Relaxed structures from a DFT study of these cases:
- a 2-atom Re cluster on Si(100)-(2×1), with one H on each dimer atom
- a single Re adatom on Si(100)-(2×1), with one H on each dimer atom
- a 3-atom Re cluster on Si(100)-(2×1), with one H on each dimer atom

They can include metastable forms and reference structures, such as a clean host or a free molecule. Learned potentials proposed many of the starting structures, and made any amorphous part.

A slab (H24ReSi56, net moment 1 μB), relaxed in r2SCAN+rVV10 with the first 32 atoms held:
81
Lattice="10.8715 0 0 0 10.8715 0 0 0 28.8" pbc="T T F"
H 0.804 0.807 2.006
H 6.238 0.805 2
H 1.911 1.913 2.006
H 7.349 1.916 2
H 3.522 3.525 2.006
H 8.956 3.523 2
H 4.629 4.631 2.006
H 10.066 4.633 2
H 0.802 6.241 2
H 6.24 6.243 2.006
H 7.347 7.349 2.006
H 1.913 7.351 2
H 3.52 8.959 2
H 8.958 8.961 2.006
H 4.631 10.069 2
H 10.064 10.067 2.006
Si -0.001 0.001 2.928
Si 5.434 0.001 2.928
Si 2.716 2.719 2.928
Si 8.152 2.719 2.928
Si -0.001 5.437 2.928
Si 5.434 5.437 2.928
Si 2.716 8.155 2.928
Si 8.152 8.155 2.928
Si 4.076 1.36 4.287
Si 9.511 1.36 4.287
Si 1.358 4.078 4.287
Si 6.793 4.078 4.287
Si 4.076 6.796 4.287
Si 9.511 6.796 4.287
Si 1.358 9.514 4.287
Si 6.793 9.514 4.287
Si 0.013 2.709 5.635
Si 5.429 2.71 5.619
Si 8.142 5.452 5.635
Si 8.143 10.867 5.619
Si 2.701 5.459 5.657
Si 0.021 8.139 5.657
Si 5.425 8.172 5.674
Si 2.734 10.863 5.674
Si 4.079 4.077 6.939
Si 9.511 9.517 6.939
Si 1.344 1.341 6.995
Si 6.76 1.326 6.953
Si 9.623 4.19 6.981
Si 6.775 6.783 6.995
Si 1.386 6.824 7.089
Si 4.095 9.533 7.118
Si 8.184 2.755 8.061
Si 10.802 0.008 8.324
Si 2.73 2.728 8.274
Si 5.442 5.369 8.324
Si 8.162 8.168 8.274
Si 5.471 0.038 8.538
Si 0.025 5.463 8.487
Si 2.738 8.176 8.508
Re 7.032 1.597 9.57
Si 1.377 3.987 9.734
Si 9.421 6.815 9.734
Si 4.001 1.502 9.832
Si 4.132 6.71 9.754
Si 6.937 9.439 9.832
Si 1.272 9.569 9.754
Si 9.451 1.163 9.916
Si 6.598 4.018 9.916
Si 2.172 0.511 10.984
Si 0.431 2.205 10.979
Si 3.042 5.029 11.012
Si 7.639 5.87 10.979
Si 5.945 7.611 10.984
Si 10.463 8.479 11.013
Si 4.734 3.344 11.15
Si 8.779 10.171 11.152
H 2.568 5.5 12.348
H 0.063 8.004 12.348
H 2.523 0.143 12.389
H 0.163 2.639 12.384
H 8.073 5.601 12.384
H 5.576 7.96 12.388
H 5.07 2.941 12.546
H 8.375 10.505 12.548

A slab (H24ReSi56, net moment 1 μB), relaxed in r2SCAN+rVV10 with the first 32 atoms held:
81
Lattice="10.8715 0 0 0 10.8715 0 0 0 28.8" pbc="T T F"
H 0.804 0.807 2.006
H 6.238 0.805 2
H 1.911 1.913 2.006
H 7.349 1.916 2
H 3.522 3.525 2.006
H 8.956 3.523 2
H 4.629 4.631 2.006
H 10.066 4.633 2
H 0.802 6.241 2
H 6.24 6.243 2.006
H 7.347 7.349 2.006
H 1.913 7.351 2
H 3.52 8.959 2
H 8.958 8.961 2.006
H 4.631 10.069 2
H 10.064 10.067 2.006
Si -0.001 0.001 2.928
Si 5.434 0.001 2.928
Si 2.716 2.719 2.928
Si 8.152 2.719 2.928
Si -0.001 5.437 2.928
Si 5.434 5.437 2.928
Si 2.716 8.155 2.928
Si 8.152 8.155 2.928
Si 4.076 1.36 4.287
Si 9.511 1.36 4.287
Si 1.358 4.078 4.287
Si 6.793 4.078 4.287
Si 4.076 6.796 4.287
Si 9.511 6.796 4.287
Si 1.358 9.514 4.287
Si 6.793 9.514 4.287
Si 8.128 0.017 5.637
Si 5.456 2.71 5.648
Si 10.854 2.743 5.637
Si 8.161 5.415 5.648
Si 2.708 5.459 5.649
Si 0.015 8.131 5.638
Si 5.412 8.163 5.649
Si 2.741 10.856 5.638
Si 1.374 1.378 6.919
Si 9.494 9.498 6.919
Si 4.097 4.099 6.961
Si 6.772 6.774 6.961
Si 6.785 1.352 7.063
Si 9.52 4.087 7.062
Si 1.351 6.788 7.066
Si 4.083 9.52 7.065
Si 10.869 0.003 8.188
Si 2.733 2.738 8.253
Si 8.133 8.139 8.251
Si 8.207 2.665 8.426
Si 5.439 5.432 8.371
Si 2.667 8.205 8.435
Si 5.433 0.002 8.463
Si 10.869 5.438 8.463
Si 9.616 1.255 9.683
Si 4.015 1.427 9.715
Si 1.423 4.024 9.717
Si 9.443 6.856 9.715
Si 6.848 9.447 9.716
Si 1.251 9.62 9.68
Si 7.164 3.706 10.224
Si 3.681 7.189 10.27
Re 5.429 5.435 10.626
Si 2.208 0.507 10.922
Si 0.504 2.215 10.923
Si 10.364 8.662 10.922
Si 8.656 10.367 10.922
Si 7.848 5.769 11.049
Si 5.106 3.016 11.052
Si 3.006 5.12 11.061
Si 5.755 7.859 11.058
H 2.574 0.104 12.311
H 0.099 2.579 12.312
H 10.767 8.296 12.311
H 8.292 10.771 12.312
H 4.974 2.631 12.492
H 2.631 4.959 12.501
H 8.23 5.905 12.49
H 5.919 8.231 12.498

A slab (H24ReSi56, net moment 1 μB), relaxed in r2SCAN+rVV10 with the first 32 atoms held:
81
Lattice="10.8715 0 0 0 10.8715 0 0 0 28.8" pbc="T T F"
H 0.804 0.807 2.006
H 6.238 0.805 2
H 1.911 1.913 2.006
H 7.349 1.916 2
H 3.522 3.525 2.006
H 8.956 3.523 2
H 4.629 4.631 2.006
H 10.066 4.633 2
H 0.802 6.241 2
H 6.24 6.243 2.006
H 7.347 7.349 2.006
H 1.913 7.351 2
H 3.52 8.959 2
H 8.958 8.961 2.006
H 4.631 10.069 2
H 10.064 10.067 2.006
Si -0.001 0.001 2.928
Si 5.434 0.001 2.928
Si 2.716 2.719 2.928
Si 8.152 2.719 2.928
Si -0.001 5.437 2.928
Si 5.434 5.437 2.928
Si 2.716 8.155 2.928
Si 8.152 8.155 2.928
Si 4.076 1.36 4.287
Si 9.511 1.36 4.287
Si 1.358 4.078 4.287
Si 6.793 4.078 4.287
Si 4.076 6.796 4.287
Si 9.511 6.796 4.287
Si 1.358 9.514 4.287
Si 6.793 9.514 4.287
Si 0.011 2.707 5.605
Si 5.424 2.736 5.637
Si 8.174 5.415 5.635
Si 10.853 8.165 5.637
Si 2.748 10.842 5.644
Si 8.132 0.014 5.668
Si 2.704 5.457 5.668
Si 5.418 8.171 5.651
Si 1.37 1.348 6.92
Si 6.8 6.789 6.928
Si 9.55 4.039 6.97
Si 4.105 4.113 6.994
Si 9.476 9.484 6.994
Si 6.712 1.356 7.053
Si 1.362 6.877 7.053
Si 4.079 9.51 7.086
Si 2.725 2.705 8.244
Si 0.013 10.864 8.244
Si 8.232 2.614 8.305
Si 0.104 5.357 8.304
Si 5.526 5.447 8.329
Si 8.142 8.063 8.329
Si 5.409 0.014 8.495
Si 2.703 8.181 8.495
Re 9.516 4.074 9.613
Si 9.56 1.241 9.722
Si 1.476 4.029 9.722
Si 4.132 6.749 9.723
Si 6.84 9.457 9.723
Si 4.011 1.461 9.764
Si 1.257 9.578 9.764
Si 6.937 4.377 9.945
Si 9.212 6.652 9.945
Si 2.162 0.555 10.948
Si 0.416 2.302 10.93
Si 5.05 3.25 10.938
Si 10.339 8.54 10.938
Si 3.282 4.933 10.965
Si 5.678 7.911 11.043
Si 8.656 10.308 10.965
Si 7.332 6.258 11.311
H 5.096 8.493 12.289
H 2.489 0.229 12.37
H 0.11 2.608 12.358
H 5.293 2.841 12.356
H 2.906 5.291 12.365
H 10.748 8.297 12.356
H 8.299 10.683 12.365
H 7.693 5.897 12.713

A slab (H24ReSi56, net moment 1 μB), relaxed in PBEsol with the first 32 atoms held:
81
Lattice="10.8715 0 0 0 10.8715 0 0 0 28.8" pbc="T T F"
H 0.804 0.807 2.006
H 6.238 0.805 2
H 1.911 1.913 2.006
H 7.349 1.916 2
H 3.522 3.525 2.006
H 8.956 3.523 2
H 4.629 4.631 2.006
H 10.066 4.633 2
H 0.802 6.241 2
H 6.24 6.243 2.006
H 7.347 7.349 2.006
H 1.913 7.351 2
H 3.52 8.959 2
H 8.958 8.961 2.006
H 4.631 10.069 2
H 10.064 10.067 2.006
Si -0.001 0.001 2.928
Si 5.434 0.001 2.928
Si 2.716 2.719 2.928
Si 8.152 2.719 2.928
Si -0.001 5.437 2.928
Si 5.434 5.437 2.928
Si 2.716 8.155 2.928
Si 8.152 8.155 2.928
Si 4.076 1.36 4.287
Si 9.511 1.36 4.287
Si 1.358 4.078 4.287
Si 6.793 4.078 4.287
Si 4.076 6.796 4.287
Si 9.511 6.796 4.287
Si 1.358 9.514 4.287
Si 6.793 9.514 4.287
Si 8.128 0.018 5.635
Si 5.457 2.709 5.643
Si 10.854 2.743 5.634
Si 8.162 5.414 5.643
Si 2.707 5.46 5.644
Si 0.016 8.13 5.635
Si 5.412 8.165 5.644
Si 2.741 10.856 5.636
Si 1.374 1.378 6.915
Si 9.494 9.497 6.914
Si 4.098 4.1 6.952
Si 6.771 6.772 6.952
Si 6.783 1.35 7.056
Si 9.522 4.088 7.055
Si 1.349 6.787 7.058
Si 4.085 9.522 7.058
Si 10.869 0.002 8.182
Si 2.734 2.74 8.243
Si 8.132 8.137 8.242
Si 8.203 2.669 8.413
Si 5.438 5.433 8.36
Si 2.67 8.202 8.42
Si 5.433 0.001 8.456
Si 10.869 5.438 8.456
Si 9.611 1.259 9.671
Si 4.016 1.428 9.703
Si 1.425 4.024 9.704
Si 9.442 6.855 9.702
Si 6.848 9.445 9.704
Si 1.256 9.615 9.668
Si 7.161 3.708 10.212
Si 3.686 7.183 10.252
Re 5.429 5.436 10.616
Si 2.205 0.51 10.9
Si 0.508 2.21 10.9
Si 10.36 8.666 10.899
Si 8.661 10.363 10.9
Si 5.091 3.03 11.036
Si 3.021 5.103 11.044
Si 7.836 5.784 11.033
Si 5.771 7.845 11.041
H 2.567 0.114 12.305
H 0.11 2.571 12.306
H 10.757 8.304 12.304
H 8.3 10.76 12.305
H 4.966 2.628 12.485
H 2.627 4.954 12.492
H 8.237 5.908 12.482
H 5.92 8.239 12.49

A slab (H24ReSi56, net moment 1 μB), relaxed in rev-vdW-DF2 with the first 32 atoms held:
81
Lattice="10.8715 0 0 0 10.8715 0 0 0 28.8" pbc="T T F"
H 0.804 0.807 2.006
H 6.238 0.805 2
H 1.911 1.913 2.006
H 7.349 1.916 2
H 3.522 3.525 2.006
H 8.956 3.523 2
H 4.629 4.631 2.006
H 10.066 4.633 2
H 0.802 6.241 2
H 6.24 6.243 2.006
H 7.347 7.349 2.006
H 1.913 7.351 2
H 3.52 8.959 2
H 8.958 8.961 2.006
H 4.631 10.069 2
H 10.064 10.067 2.006
Si -0.001 0.001 2.928
Si 5.434 0.001 2.928
Si 2.716 2.719 2.928
Si 8.152 2.719 2.928
Si -0.001 5.437 2.928
Si 5.434 5.437 2.928
Si 2.716 8.155 2.928
Si 8.152 8.155 2.928
Si 4.076 1.36 4.287
Si 9.511 1.36 4.287
Si 1.358 4.078 4.287
Si 6.793 4.078 4.287
Si 4.076 6.796 4.287
Si 9.511 6.796 4.287
Si 1.358 9.514 4.287
Si 6.793 9.514 4.287
Si 8.129 0.017 5.647
Si 10.855 2.743 5.647
Si 0.015 8.131 5.648
Si 2.74 10.857 5.649
Si 5.455 2.712 5.658
Si 8.159 5.417 5.657
Si 2.71 5.457 5.658
Si 5.414 8.162 5.658
Si 1.376 1.379 6.94
Si 9.493 9.496 6.939
Si 4.099 4.101 6.985
Si 6.77 6.772 6.985
Si 6.782 1.351 7.078
Si 9.521 4.089 7.077
Si 1.351 6.786 7.081
Si 4.085 9.521 7.08
Si 10.869 0.002 8.214
Si 2.734 2.739 8.284
Si 8.132 8.137 8.283
Si 8.202 2.67 8.447
Si 5.436 5.434 8.409
Si 5.433 0.001 8.488
Si 10.869 5.438 8.488
Si 2.672 8.2 8.455
Si 9.613 1.258 9.713
Si 1.255 9.616 9.71
Si 4.018 1.425 9.753
Si 1.422 4.025 9.754
Si 9.445 6.853 9.752
Si 6.846 9.448 9.754
Si 7.182 3.688 10.283
Si 3.667 7.203 10.323
Re 5.429 5.435 10.676
Si 2.209 0.503 10.965
Si 0.5 2.214 10.966
Si 10.368 8.662 10.965
Si 8.656 10.37 10.965
Si 5.111 3.007 11.105
Si 2.999 5.122 11.112
Si 7.856 5.765 11.101
Si 5.754 7.864 11.108
H 2.578 0.093 12.363
H 0.089 2.582 12.363
H 10.778 8.293 12.362
H 8.288 10.782 12.363
H 4.99 2.599 12.55
H 8.261 5.89 12.547
H 2.599 4.976 12.557
H 5.903 8.262 12.554

A slab (H24ReSi56, net moment 1 μB), relaxed in r2SCAN+rVV10 with the first 32 atoms held:
81
Lattice="10.8715 0 0 0 10.8715 0 0 0 28.8" pbc="T T F"
H 0.804 0.807 2.006
H 6.238 0.805 2
H 1.911 1.913 2.006
H 7.349 1.916 2
H 3.522 3.525 2.006
H 8.956 3.523 2
H 4.629 4.631 2.006
H 10.066 4.633 2
H 0.802 6.241 2
H 6.24 6.243 2.006
H 7.347 7.349 2.006
H 1.913 7.351 2
H 3.52 8.959 2
H 8.958 8.961 2.006
H 4.631 10.069 2
H 10.064 10.067 2.006
Si -0.001 0.001 2.928
Si 5.434 0.001 2.928
Si 2.716 2.719 2.928
Si 8.152 2.719 2.928
Si -0.001 5.437 2.928
Si 5.434 5.437 2.928
Si 2.716 8.155 2.928
Si 8.152 8.155 2.928
Si 4.076 1.36 4.287
Si 9.511 1.36 4.287
Si 1.358 4.078 4.287
Si 6.793 4.078 4.287
Si 4.076 6.796 4.287
Si 9.511 6.796 4.287
Si 1.358 9.514 4.287
Si 6.793 9.514 4.287
Si 8.129 0.025 5.641
Si 5.467 2.687 5.644
Si 10.848 2.753 5.64
Si 8.175 5.403 5.64
Si 2.685 5.468 5.644
Si 0.022 8.131 5.642
Si 5.401 8.177 5.64
Si 2.75 10.85 5.64
Si 1.338 1.341 6.916
Si 4.076 4.078 6.87
Si 6.813 6.816 6.916
Si 9.512 9.514 6.91
Si 6.799 1.356 7.083
Si 9.512 4.078 7.074
Si 1.354 6.8 7.083
Si 4.076 9.514 7.075
Si 2.687 2.687 8.227
Si 5.466 5.468 8.227
Si 8.164 8.165 8.237
Si 10.861 10.864 8.237
Si 8.158 2.721 8.469
Si 10.866 5.434 8.468
Si 2.72 8.159 8.469
Si 5.434 10.868 8.469
Re 4.076 4.078 9.521
Si 9.594 1.292 9.72
Si 9.43 6.864 9.718
Si 6.863 9.431 9.718
Si 1.29 9.596 9.716
Si 4.1 1.411 9.834
Si 1.41 4.1 9.831
Si 6.743 4.055 9.833
Si 4.052 6.743 9.834
Si 2.21 0.523 10.944
Si 0.524 2.211 10.944
Si 7.631 5.945 10.944
Si 5.943 7.632 10.944
Si 10.367 8.66 10.933
Si 8.659 10.366 10.936
Si 5.264 2.891 11.186
Si 2.888 5.263 11.186
H 2.541 0.115 12.343
H 0.123 2.549 12.344
H 8.036 5.608 12.342
H 5.606 8.037 12.342
H 10.745 8.283 12.327
H 8.283 10.742 12.331
H 5.273 2.887 12.678
H 2.88 5.261 12.678

A slab (H24ReSi56), relaxed in PBEsol with the first 32 atoms held:
81
Lattice="10.8715 0 0 0 10.8715 0 0 0 28.8" pbc="T T F"
H 0.804 0.807 2.006
H 6.238 0.805 2
H 1.911 1.913 2.006
H 7.349 1.916 2
H 3.522 3.525 2.006
H 8.956 3.523 2
H 4.629 4.631 2.006
H 10.066 4.633 2
H 0.802 6.241 2
H 6.24 6.243 2.006
H 7.347 7.349 2.006
H 1.913 7.351 2
H 3.52 8.959 2
H 8.958 8.961 2.006
H 4.631 10.069 2
H 10.064 10.067 2.006
Si -0.001 0.001 2.928
Si 5.434 0.001 2.928
Si 2.716 2.719 2.928
Si 8.152 2.719 2.928
Si -0.001 5.437 2.928
Si 5.434 5.437 2.928
Si 2.716 8.155 2.928
Si 8.152 8.155 2.928
Si 4.076 1.36 4.287
Si 9.511 1.36 4.287
Si 1.358 4.078 4.287
Si 6.793 4.078 4.287
Si 4.076 6.796 4.287
Si 9.511 6.796 4.287
Si 1.358 9.514 4.287
Si 6.793 9.514 4.287
Si 8.128 0.025 5.633
Si 5.47 2.684 5.635
Si 10.848 2.756 5.635
Si 8.174 5.4 5.635
Si 2.682 5.472 5.634
Si 0.023 8.131 5.633
Si 5.398 8.177 5.635
Si 2.754 10.851 5.635
Si 4.075 4.078 6.848
Si 1.333 1.336 6.905
Si 6.818 6.82 6.905
Si 9.511 9.514 6.897
Si 6.799 1.354 7.07
Si 9.511 4.078 7.069
Si 1.352 6.802 7.07
Si 4.075 9.514 7.069
Si 2.683 2.686 8.19
Si 5.468 5.47 8.19
Si 8.167 8.17 8.223
Si 10.856 10.858 8.223
Si 5.434 0.002 8.452
Si 8.152 2.719 8.452
Si -0.001 5.437 8.451
Si 2.717 8.154 8.452
Re 4.075 4.078 9.489
Si 9.591 1.293 9.697
Si 9.432 6.863 9.697
Si 6.861 9.434 9.697
Si 1.29 9.593 9.697
Si 4.106 1.423 9.81
Si 6.731 4.048 9.809
Si 1.42 4.108 9.809
Si 4.045 6.733 9.81
Si 2.208 0.533 10.9
Si 0.53 2.211 10.9
Si 7.621 5.945 10.9
Si 5.942 7.623 10.9
Si 10.362 8.664 10.905
Si 8.661 10.364 10.904
Si 5.25 2.904 11.178
Si 2.9 5.252 11.178
H 2.552 0.13 12.311
H 0.127 2.555 12.311
H 8.024 5.601 12.311
H 5.6 8.027 12.311
H 10.732 8.293 12.315
H 8.29 10.735 12.316
H 5.259 2.895 12.681
H 2.891 5.261 12.681

A slab (H24ReSi56), relaxed in rev-vdW-DF2 with the first 32 atoms held:
81
Lattice="10.8715 0 0 0 10.8715 0 0 0 28.8" pbc="T T F"
H 0.804 0.807 2.006
H 6.238 0.805 2
H 1.911 1.913 2.006
H 7.349 1.916 2
H 3.522 3.525 2.006
H 8.956 3.523 2
H 4.629 4.631 2.006
H 10.066 4.633 2
H 0.802 6.241 2
H 6.24 6.243 2.006
H 7.347 7.349 2.006
H 1.913 7.351 2
H 3.52 8.959 2
H 8.958 8.961 2.006
H 4.631 10.069 2
H 10.064 10.067 2.006
Si -0.001 0.001 2.928
Si 5.434 0.001 2.928
Si 2.716 2.719 2.928
Si 8.152 2.719 2.928
Si -0.001 5.437 2.928
Si 5.434 5.437 2.928
Si 2.716 8.155 2.928
Si 8.152 8.155 2.928
Si 4.076 1.36 4.287
Si 9.511 1.36 4.287
Si 1.358 4.078 4.287
Si 6.793 4.078 4.287
Si 4.076 6.796 4.287
Si 9.511 6.796 4.287
Si 1.358 9.514 4.287
Si 6.793 9.514 4.287
Si 8.129 0.024 5.65
Si 10.851 2.753 5.648
Si 8.172 5.403 5.649
Si 0.022 8.132 5.649
Si 5.401 8.175 5.649
Si 2.751 10.853 5.649
Si 5.467 2.687 5.651
Si 2.685 5.469 5.651
Si 1.337 1.34 6.934
Si 4.075 4.078 6.884
Si 6.814 6.816 6.934
Si 9.511 9.514 6.929
Si 6.798 1.356 7.098
Si 9.511 4.078 7.089
Si 1.353 6.8 7.097
Si 4.075 9.514 7.089
Si 2.685 2.688 8.243
Si 5.466 5.468 8.243
Si 8.164 8.166 8.263
Si 10.859 10.861 8.263
Si 8.156 2.722 8.489
Si 10.867 5.434 8.489
Si 2.719 8.158 8.489
Si 5.431 10.869 8.489
Re 4.076 4.078 9.559
Si 9.591 1.294 9.75
Si 9.432 6.862 9.75
Si 6.86 9.434 9.75
Si 1.291 9.593 9.75
Si 4.102 1.405 9.872
Si 1.403 4.105 9.871
Si 6.748 4.051 9.871
Si 4.048 6.751 9.872
Si 2.21 0.521 10.984
Si 0.519 2.212 10.984
Si 7.632 5.944 10.984
Si 5.941 7.635 10.984
Si 10.368 8.657 10.974
Si 8.654 10.37 10.974
Si 5.274 2.88 11.236
Si 2.876 5.276 11.236
H 2.554 0.104 12.389
H 0.102 2.557 12.389
H 8.05 5.599 12.389
H 5.597 8.052 12.389
H 10.748 8.276 12.378
H 8.274 10.752 12.378
H 5.276 2.878 12.738
H 2.875 5.277 12.738

A slab (H24Re2Si56), relaxed in r2SCAN+rVV10 with the first 32 atoms held:
82
Lattice="10.8715 0 0 0 10.8715 0 0 0 28.8" pbc="T T F"
H 0.804 0.807 2.006
H 6.238 0.805 2
H 1.911 1.913 2.006
H 7.349 1.916 2
H 3.522 3.525 2.006
H 8.956 3.523 2
H 4.629 4.631 2.006
H 10.066 4.633 2
H 0.802 6.241 2
H 6.24 6.243 2.006
H 7.347 7.349 2.006
H 1.913 7.351 2
H 3.52 8.959 2
H 8.958 8.961 2.006
H 4.631 10.069 2
H 10.064 10.067 2.006
Si -0.001 0.001 2.928
Si 5.434 0.001 2.928
Si 2.716 2.719 2.928
Si 8.152 2.719 2.928
Si -0.001 5.437 2.928
Si 5.434 5.437 2.928
Si 2.716 8.155 2.928
Si 8.152 8.155 2.928
Si 4.076 1.36 4.287
Si 9.511 1.36 4.287
Si 1.358 4.078 4.287
Si 6.793 4.078 4.287
Si 4.076 6.796 4.287
Si 9.511 6.796 4.287
Si 1.358 9.514 4.287
Si 6.793 9.514 4.287
Si 10.85 2.721 5.634
Si 8.154 5.417 5.634
Si 2.715 5.457 5.634
Si 0.019 8.153 5.634
Si 8.124 0.027 5.653
Si 5.46 2.69 5.653
Si 5.409 8.184 5.653
Si 2.746 10.847 5.653
Si 1.357 1.348 6.932
Si 4.088 4.078 6.932
Si 6.781 6.795 6.932
Si 9.512 9.526 6.932
Si 9.459 4.026 7.03
Si 1.41 6.848 7.03
Si 6.777 1.343 7.113
Si 4.092 9.531 7.113
Si 2.752 2.684 8.239
Si 10.87 5.437 8.246
Si 8.117 8.19 8.239
Si 10.87 0.001 8.268
Si 5.434 5.437 8.268
Si 8.122 2.688 8.522
Si 2.747 8.186 8.522
Si 5.434 0.001 8.571
Si 1.377 4.059 9.511
Si 9.493 6.815 9.511
Si 9.57 1.255 9.775
Si 3.971 1.464 9.82
Si 6.689 4.137 9.775
Si 4.18 6.737 9.775
Si 6.898 9.41 9.82
Si 1.299 9.618 9.775
Si 2.105 0.631 11.012
Si 0.376 2.393 10.957
Si 4.805 3.33 11.012
Si 3.042 5.059 10.957
Si 7.827 5.815 10.957
Si 6.064 7.544 11.012
Si 10.493 8.48 10.957
Si 8.764 10.243 11.012
Re 0.801 4.635 11.98
Re 10.068 6.239 11.98
H 2.469 0.264 12.412
H 5.171 2.967 12.412
H 5.697 7.907 12.412
H 8.4 10.61 12.412
H 0.273 3.837 13.328
H 1.598 5.162 13.328
H 9.271 5.711 13.328
H 10.596 7.036 13.328

A slab (H24Re2Si56), relaxed in PBEsol with the first 32 atoms held:
82
Lattice="10.8715 0 0 0 10.8715 0 0 0 28.8" pbc="T T F"
H 0.804 0.807 2.006
H 6.238 0.805 2
H 1.911 1.913 2.006
H 7.349 1.916 2
H 3.522 3.525 2.006
H 8.956 3.523 2
H 4.629 4.631 2.006
H 10.066 4.633 2
H 0.802 6.241 2
H 6.24 6.243 2.006
H 7.347 7.349 2.006
H 1.913 7.351 2
H 3.52 8.959 2
H 8.958 8.961 2.006
H 4.631 10.069 2
H 10.064 10.067 2.006
Si -0.001 0.001 2.928
Si 5.434 0.001 2.928
Si 2.716 2.719 2.928
Si 8.152 2.719 2.928
Si -0.001 5.437 2.928
Si 5.434 5.437 2.928
Si 2.716 8.155 2.928
Si 8.152 8.155 2.928
Si 4.076 1.36 4.287
Si 9.511 1.36 4.287
Si 1.358 4.078 4.287
Si 6.793 4.078 4.287
Si 4.076 6.796 4.287
Si 9.511 6.796 4.287
Si 1.358 9.514 4.287
Si 6.793 9.514 4.287
Si 8.122 0.028 5.649
Si 5.462 2.689 5.649
Si 10.849 2.722 5.631
Si 8.155 5.416 5.631
Si 2.714 5.458 5.631
Si 0.02 8.152 5.631
Si 5.407 8.185 5.649
Si 2.747 10.845 5.649
Si 1.357 1.348 6.924
Si 4.088 4.078 6.924
Si 6.781 6.796 6.924
Si 9.511 9.526 6.924
Si 9.454 4.021 7.024
Si 1.415 6.853 7.024
Si 6.775 1.342 7.107
Si 4.094 9.532 7.108
Si 2.756 2.679 8.229
Si 10.87 5.437 8.224
Si 8.113 8.194 8.229
Si 10.87 0.001 8.258
Si 5.434 5.437 8.258
Si 8.118 2.685 8.516
Si 2.75 8.189 8.516
Si 5.434 0.001 8.565
Si 1.376 4.06 9.489
Si 9.493 6.814 9.489
Si 9.569 1.251 9.762
Si 3.973 1.463 9.812
Si 6.684 4.136 9.762
Si 4.184 6.738 9.762
Si 6.896 9.411 9.812
Si 1.3 9.623 9.762
Si 0.372 2.396 10.939
Si 3.039 5.064 10.94
Si 7.83 5.81 10.939
Si 10.497 8.478 10.94
Si 2.094 0.642 10.99
Si 4.793 3.341 10.99
Si 6.075 7.533 10.99
Si 8.774 10.232 10.99
Re 0.8 4.635 11.937
Re 10.068 6.239 11.937
H 2.457 0.273 12.403
H 5.162 2.979 12.403
H 5.707 7.895 12.403
H 8.412 10.601 12.403
H 0.274 3.835 13.292
H 1.601 5.161 13.292
H 9.268 5.712 13.292
H 10.595 7.039 13.292

A slab (H24Re2Si56), relaxed in rev-vdW-DF2 with the first 32 atoms held:
82
Lattice="10.8715 0 0 0 10.8715 0 0 0 28.8" pbc="T T F"
H 0.804 0.807 2.006
H 6.238 0.805 2
H 1.911 1.913 2.006
H 7.349 1.916 2
H 3.522 3.525 2.006
H 8.956 3.523 2
H 4.629 4.631 2.006
H 10.066 4.633 2
H 0.802 6.241 2
H 6.24 6.243 2.006
H 7.347 7.349 2.006
H 1.913 7.351 2
H 3.52 8.959 2
H 8.958 8.961 2.006
H 4.631 10.069 2
H 10.064 10.067 2.006
Si -0.001 0.001 2.928
Si 5.434 0.001 2.928
Si 2.716 2.719 2.928
Si 8.152 2.719 2.928
Si -0.001 5.437 2.928
Si 5.434 5.437 2.928
Si 2.716 8.155 2.928
Si 8.152 8.155 2.928
Si 4.076 1.36 4.287
Si 9.511 1.36 4.287
Si 1.358 4.078 4.287
Si 6.793 4.078 4.287
Si 4.076 6.796 4.287
Si 9.511 6.796 4.287
Si 1.358 9.514 4.287
Si 6.793 9.514 4.287
Si 10.85 2.721 5.644
Si 8.155 5.417 5.644
Si 2.715 5.457 5.644
Si 0.018 8.153 5.644
Si 8.125 0.026 5.663
Si 5.459 2.692 5.663
Si 5.41 8.182 5.663
Si 2.744 10.848 5.663
Si 1.357 1.349 6.952
Si 9.461 4.027 7.048
Si 4.086 4.079 6.953
Si 1.408 6.847 7.047
Si 6.783 6.795 6.953
Si 9.512 9.524 6.952
Si 6.777 1.343 7.128
Si 4.092 9.53 7.128
Si 10.87 0.001 8.296
Si 2.753 2.682 8.271
Si 5.434 5.437 8.296
Si 10.87 5.437 8.277
Si 8.116 8.191 8.271
Si 8.122 2.689 8.545
Si 2.747 8.185 8.545
Si 5.434 0.001 8.594
Si 1.376 4.06 9.554
Si 9.493 6.815 9.554
Si 9.568 1.257 9.808
Si 6.69 4.135 9.808
Si 4.179 6.739 9.808
Si 1.301 9.617 9.808
Si 3.975 1.461 9.858
Si 6.894 9.413 9.858
Si 0.371 2.388 11.011
Si 3.047 5.065 11.011
Si 7.822 5.809 11.011
Si 10.498 8.486 11.011
Si 2.109 0.625 11.056
Si 4.811 3.326 11.056
Si 6.058 7.548 11.056
Si 8.76 10.249 11.056
Re 0.805 4.63 12.041
Re 10.063 6.244 12.041
H 2.48 0.249 12.463
H 5.187 2.956 12.463
H 5.682 7.918 12.463
H 8.389 10.625 12.463
H 0.268 3.827 13.4
H 1.608 5.167 13.4
H 9.26 5.707 13.4
H 10.601 7.046 13.4
